{"formula": "Bi2TeSe", "sg": "R-3m", "xc": "PET-OMat-S (machine-learned potential)", "remark": "without LO-TO splitting", "ω_max(Γ) [1/cm]": 123}
{"formula": "SnPbGe2Se4", "sg": "Pm", "case": "under +2.25% of biaxial strain in the (001) plane (on the ordered crystal's own axes)", "xc": "rVV10", "calculated largest energy gap near the Fermi level [eV]": 0.699, "calculated HOMO-LUMO gap [eV]": 0.699}
{"formula": "Os2BeSi (110) surface", "sg": "Fm-3m", "case": "8.1 Å thick film", "xc": "revPBE", "density of states N(E) averaged over approximately EF ± 0.2 eV [states/eV per atom]": 0.728}
{"formula": "Cu2SrSb2", "sg": "P4/nmm", "case": "neutral vacant copper site (5-fold site), supercell of 30 atoms", "xc": "revTPSS", "density of states N(E) averaged over approximately EF ± 0.4 eV [states/eV per atom]": 0.312}